Computed values

r²SCAN+rVV10 predicts that Sr2CaWO6 [P21/c] has a ρ_calc of 5.99 g/cm^3, an E_hull (compound itself excluded from the hull) of -43 meV per atom and a cohesive energy E_c of 6.26 eV per atom.
the study of a defect (r²SCAN, against HSE06's band edges, with one trapped carrier's self-interaction removed) predicts that interstitial Na in GaAl4N5 [I-4] has an E_form (mid-gap Fermi level, growth conditions favoring the defect) of 5.04 eV and an E_f(Na_i) at E_F = E_VBM + E_g/2 with μ_Na at its elemental value of 4.90 eV.
PBE0 predicts that alpha-yttrium disilicate has a theoretical direct band gap of 7.45 eV, a theoretical band gap in the presence of spin-orbit coupling of 7.31 eV, a ρ_calc of 4.37 g/cm^3 and an E_hull (compound itself excluded from the hull) of 21 meV per atom. Experimentally, it has a density of 4.18 g/cm³ (α, theoretical (X-ray) density).
r²SCAN+rVV10 predicts that La10C2O3N5 [C2/m] has a net spin moment of 0.0 μ_B/atom.
r²SCAN predicts that the (10-10) surface of LiMnSe2 [P-3m1] has a γ_surf of 0.4 J/m2.
r²SCAN predicts that Ag2MgO4 [I41/amd] has a mean atomic volume of 13 Å3/atom.
HSE06 predicts that WN2 (tungsten dinitride) [P6422] has a theoretical electronic band gap of 1.6 eV.
r²SCAN+rVV10 gives KSc5Hf2Se12 [C2/m] a bulk modulus B of 32 GPa.
r²SCAN+rVV10 predicts that Cd3ZnO4 [Pmn21] has a shear modulus μ of 18 GPa and a Young's modulus of 53 GPa.
r²SCAN predicts that SrSi(BO3)2 [Ibam] has a net spin moment of 0.0 μ_B/atom.
r²SCAN predicts that Hf2ZrNbWC5 [R3m] has a shear modulus μ of 190 GPa and a Young's modulus of 466 GPa.
RPBE gives the Co4GeP3(100) surface [P21/m] an energy of hydrogen adsorption with the revised Perdew–Burke–Ernzerhof (RPBE) functional of -0.16 eV.
r²SCAN gives Hf3PdAl2 [Fd-3m] (remark: the magnetic order is undecided) a largest site-resolved magnetic moment of 0.15 μB, a saturation magnetization of 0.11 T, an unsigned degree of spin polarisation at E_F of 16 % and an energy change from FM to the most stable non-FM ordering of 2 meV per magnetic atom.
r²SCAN predicts that ReCo3Ge5Te3 [Pc] has a formation energy per atom of 0.0 eV per atom.
r²SCAN gives the (115) surface of Pd5Au4Sn [P-4m2] a meta-GGA (r2SCAN) adsorption energy for *O of 1.42 eV, a r²SCAN adsorption energy of OOH of 3.79 eV and an atomic oxygen adsorption energy minus OOH adsorption energy from the r²SCAN meta-GGA of -2.37 eV.
r²SCAN gives the Mg2Sn5Te8(01-16) surface [P-3m1] a γ_surf of 0.2 J/m2.
r²SCAN predicts that SrIr4Ga3Bi [P4/nmm] has a theoretical electronic band gap of 0.0 eV.
r²SCAN+rVV10 gives BaTaNiSe3 [Cmcm] a shear modulus μ of 38 GPa and a Young's modulus of 97 GPa.
r²SCAN+rVV10 predicts that Fe2Ti2TeSe [P-4m2] has a bulk modulus B of 166 GPa.
r²SCANh gives SrZn13S14 [P3] a net spin moment of 0.0 μ_B/atom.
HSE06 predicts that Ba6Mg2Sb2Te5 [R-3m] has a theoretical electronic band gap of 1.6 eV.
r²SCAN+rVV10 predicts that the HgAl2SiAs4(211) surface [I-4] has a γ_surf of 0.8 J/m2.
r²SCAN+rVV10 gives the Zn2In3Sn2N7(10-10) surface [P3] a γ_surf of 1.6 J/m2.
r²SCAN predicts that Y4Zr5W2C8 [C2/m] has a ρ_calc of 7.27 g/cm^3, an E_hull (compound itself excluded from the hull) of 135 meV per atom, a cohesive energy E_c of 6.99 eV per atom and a DOS at the Fermi level of 0.34 per eV per atom.
r²SCAN predicts that RbBe2(BO3)F2 (RBBF) [R32] has a clamped-ion permittivity ε_∞ computed with the r2SCAN functional of 2.16.
PBEsol predicts that Li7Zn2P [R3m] has a mean atomic volume of 14 Å3/atom.
r²SCAN+U predicts that KNiMnSbO6 [P6322] (remark: the magnetic order is undecided) has a net spin moment of 0.0 μ_B/atom.
r²SCAN predicts that SnV2CS2 [P-3m1] has a formation energy per atom of -0.6 eV per atom.
r²SCAN predicts that moissanite-6H (silicon carbide) has a ρ_calc of 3.22 g/cm^3, an E_hull (compound itself excluded from the hull) of -294 meV per atom and a cohesive energy E_c of 6.44 eV per atom. Experiment gives SiC (P63mc) a density of 3210 kg/m³ (6H, 300 K) and a cohesive energy of 6.34 eV per atom (6H).
r²SCAN predicts that LaNbNi2Si2 [P-6m2] has a formation energy per atom of -0.7 eV per atom.
HSE06+D3 gives the point defect V_S[0] in PdMo13S26 [R3] (S-rich growth conditions) a defect formation enthalpy ΔH_f of 1.0 eV.
r²SCAN+rVV10 predicts that In3Te2 [R-3m] has a mean atomic volume of 30 Å3/atom.